First-principles data

| crystal | case | method | remark | change in transition-state energy from the clean surface, with both energies relative to the gas [eV] |
|---|---|---|---|---|
| the reaction HCOOH* → COOH* + H* on Rh(111) precovered with 3.0 PF3 per nm² | 1.01 nm² cell | RPBE//rev-vdW-DF2 | the clean surface's value is doubtful | 0.02 |
| CH3OH* → CH3O* + H* on Mo(110) already carrying 2.9 × 10¹⁴ (CH3)3CN/cm² | 1.75 nm² of surface per periodic cell | RPBE//rev-vdW-DF2 | the clean surface's cell may differ in width | 0.63 |
| decomposition of NH3* to NH2* + H* over Ru(10-15) in the presence of coadsorbed cyclopentadienyl (Cp) at 1.8 nm⁻² | 1.69 nm² of surface per periodic cell | rev-vdW-DF2 | this method missed its lab check on clean surfaces' barriers; the clean surface's cell may differ in width | 0.30 |
| reaction EtCpH* → (EtCp)* + H* on Ni/Si-terminated NiSi(111) precovered with 1.9 (EtCp) per nm² | 1.54 nm² cell, EtCpH: 1-ethylcyclopentadiene | rev-vdW-DF2 | this method missed its lab check on clean surfaces' barriers; the clean surface's cell may differ in width | 0.18 |
| elementary step Ir(CH2CHCH2)3* + H* ⟶ Ir(CH2CHCH2)2* + CH3CHCH2* on H-precovered Ir(211) at 5.5 H per nm² | 1.82 nm² of surface per periodic cell | RPBE//rev-vdW-DF2 | only an estimate, as no saddle converged; the clean surface's cell may differ in width; the clean surface's value is doubtful | 2.02 |
| the reaction SiH2I2* → SiH2I* + I* on Si-terminated tetragonal MoSi2(112) precovered with 4.0 PF3 per nm² | 1.24 nm² cell | optB88-vdW//rev-vdW-DF2 | the same calculation in rev-vdW-DF2 missed its lab check on clean surfaces' barriers; the layer has a lower arrangement that the search missed; the surface itself rearranges; counts from the reactant's rearranged layer; the top may be too high, as its layer is in a higher form than the reactant's; the search may have missed a lower arrangement of the layer; only an estimate, as no saddle converged; it binds differently on the clean surface | 0.20 |
| H2O(a) → OH(a) + H(a) on Si-terminated t-WSi2(112) predosed to a coverage of 14.5 O atoms/nm² | 1.24 nm² of surface per periodic cell | RPBE//rev-vdW-DF2 | the layer has a lower arrangement that the search missed; the surface itself rearranges; the layer rearranges into a higher form than its reference, and a lower one may exist; may include a further rebuilding of the surface; only an estimate, as no saddle converged | 0.46 |
| reaction Ti(CH3NCH2)(N(CH3)2)* → Ti(N(CH3)2)* + CH3NCH2* on Al-terminated Al3Ti(110) precovered with 8.6 C per nm² | 1.4 nm² of surface per periodic cell | optB88-vdW//rev-vdW-DF2 | the same calculation in rev-vdW-DF2 missed its lab check on clean surfaces' barriers; the layer has a lower arrangement that the search missed; the barrier may be too high, as the path starts above the reactants' lowest state; the surface itself rearranges; may include a further rebuilding of the surface | -1.18 |
| reaction Ni(CH2CHCH2)(Cp)* → Ni(CH2CCH2)(Cp)* + H* on Ni-terminated δ-Ni2Si(100) (axes b < a < c) precovered with 1.9 CH2CHCH2 per nm² | 1.05 nm² of surface per periodic cell | r2SCAN+rVV10//rev-vdW-DF2 | the same calculation in rev-vdW-DF2 missed its lab check on clean surfaces' barriers; the layer rearranges into a higher form than its reference, and a lower one may exist; close to its periodic image, so may depend on the cell's size; DFT didn't follow the whole path; it binds differently on the clean surface | 0.97 |
| Si2Cl6* → 2 SiCl3* at Si-terminated C54-TiSi2(111) covered beforehand by 3.7 N(CH3)2 per square nanometre | 1.36 nm² of surface per periodic cell | optB88-vdW//rev-vdW-DF2 | the same calculation in rev-vdW-DF2 missed its lab check on clean surfaces' barriers; only an estimate, as no saddle converged; the clean surface's value is doubtful; it binds differently on the clean surface | 0.90 |
| the reaction CO* → C* + O* on Al-terminated RuAl(100) precovered with 11.2 CO per nm² | 1.07 nm² cell | optB88-vdW//rev-vdW-DF2 | the same calculation in rev-vdW-DF2 missed its lab check on clean surfaces' barriers; the surface itself rearranges; it binds differently on the clean surface | 2.39 |
| Si3H8* dissociation to SiH3SiHSiH3* and H* on the Co/Si-terminated CoSi(100) surface at a preadsorbed CO coverage of 3.4 nm⁻² | 1.17 nm² of surface per periodic cell | rev-vdW-DF2 | this method missed its lab check on clean surfaces' barriers; the barrier may be too low, as DFT didn't follow the whole path; the clean surface's value is doubtful | 0.90 |
| dissociation of AlH(CH3)2* into AlH(CH3)* and CH3* on the Al/Ir-terminated IrAl(110) surface precovered with 15.6 Ir atoms per nm² | 1.02 nm² of surface per periodic cell | rev-vdW-DF2 | this method missed its lab check on clean surfaces' barriers; the clean surface was searched harder than the layer; the clean surface's value is doubtful; further bonds break past the saddle | -0.46 |
| cleavage of SiH2Cl2* into SiHCl2* + H* on a NbSi2(10-12) slab terminated by Si and pre-covered by 3.9 N(CH3)2 per nm² | 1.53 nm² of surface per periodic cell | RPBE//rev-vdW-DF2 | the surface itself rearranges; the layer rearranges into a higher form than its reference, and a lower one may exist; getting through the layer probably has a higher barrier; it binds differently on the clean surface | 1.22 |
| the reaction CO2* → CO* + O* on Si-terminated NiSi2(111) precovered with 7.8 CO per nm² | 1.15 nm² cell | rev-vdW-DF2 | this method missed its lab check on clean surfaces' barriers; the layer has a lower arrangement that the search missed; the barrier may be too high, as the path starts above the reactants' lowest state; the surface itself rearranges; the layer rearranges into a higher form than its reference, and a lower one may exist; the layer is metastable | 0.06 |
| Cl loss from SiH3Cl* to give SiH3* and Cl* on the Si-terminated (111) facet of CoSi2 already carrying 5.4 Co adatoms per nm² | 1.12 nm² of surface per periodic cell | r2SCAN+rVV10//rev-vdW-DF2 | the same calculation in rev-vdW-DF2 missed its lab check on clean surfaces' barriers; the barrier may be too low, as DFT didn't follow the whole path; it binds differently on the clean surface | -2.49 |